Simulation summary

- an O vacancy near the interface of amorphous SiO2 on amorphous InGaZnO4, 3.1 Å into the amorphous InGaZnO4 from interface 2: TASK (remark: one site in one model; the glass itself may hold the carrier; a lower structure may be missing; the same calculation in HSE06 missed its lab check) transition level above valence band of amorphous InGaZnO4 (+2/0) 1.54 eV
- vacant O site with NH introduced, near the interface of amorphous Al$_{2}$O$_{3}$ on amorphous InGaZnO$_{4}$, 0.2 angstroms inside the InGaZnO$_{4}$ (amorphous) from interface 1: HSE (remark: one site in one model; a metastable level; the glass itself may hold the carrier; this method missed its lab check) transition level above valence band of amorphous InGaZnO4 (+1/0) 0.97 eV